Calculated properties

Crystal & Space group & Case & Functional & Remark & Result & observed \\
\hline
triclinic CuInAsO3I & P-1, no. 2 & - & r²SCAN+rVV10 & - & bulk modulus 33 GPa & - \\
trigonal InTiTaO6 (0001) surface & P312, no. 149 & - & r2SCAN meta-GGA & - & specific surface energy 1.1 J m⁻² & - \\
tetragonal LaAuO & P4/nmm, no. 129 & vacant O site (Va_O) & a hydrogen-like model (on r²SCAN's band mass) & a hydrogen-like estimate & energy distance from the O vacancy's deepest charge transition level to the closer band edge with the HSE06 hybrid functional 0.04 eV; HSE06 donor ionization energy 0.01 eV & - \\
HgAsP & R3m & - & r²SCAN+rVV10 & - & formation enthalpy 0.1 eV/atom & - \\
ScReN3 & R3c & no spin & r2SCAN meta-GGA & - & calculated band gap 0.0 eV & - \\
theophrastite (Ni(OH)2) & - & - & r²SCAN+U+rVV10 & - & bulk modulus 73 GPa & bulk modulus = 88 GPa \\
triclinic Ba3Bi3O8 & P-1, no. 2 & - & r²SCAN+U & - & formation enthalpy -2.1 eV/atom & - \\
hexagonal SrAl2C2 (10-10) surface & P6_3/mmc, no. 194 & - & r2SCAN meta-GGA & - & valence band maximum below the vacuum level 2.4 eV & - \\
orthorhombic TaPt2 & Cmcm, no. 63 & neutral vacant Pt site (Va_Pt), Pt-rich growth conditions & r2SCAN meta-GGA & - & ΔEf 2.0 eV & - \\
BeGaSiN3 & Cc & - & r2SCAN meta-GGA & - & ρ 4.44 g cm⁻³; decomposition energy (negative if stable) 29 meV per atom; cohesive energy 5.40 eV/atom & - \\
monoclinic AsSeF & P2_1/c, no. 14 & - & r²SCAN+rVV10 & - & ρ 4.61 g cm⁻³; decomposition energy (negative if stable) 86 meV per atom; cohesive energy 3.23 eV/atom & - \\
CoOs2Au2Al4 & I4mm & (001) surface & r2SCAN meta-GGA & - & specific surface energy 1.1 J m⁻² & - \\
hexagonal Na2O2 & P-62m, no. 189 & - & HSE06 hybrid DFT & - & calculated smallest direct band-gap energy Eg,dir 4.45 eV & - \\
tetragonal LaRuGe & I4/mmm, no. 139 & - & r2SCAN meta-GGA & - & cell volume per atom 22 Å³/atom & - \\
tetragonal Ba2SrFe2TiO8 (110) surface & P4/mmm, no. 123 & - & r²SCAN+U & - & specific surface energy 1.2 J m⁻² & - \\
cubic Co3Si7 (211) surface & Im-3m, no. 229 & spin-unpolarized & r2SCAN meta-GGA & - & specific surface energy 1.5 J m⁻² & - \\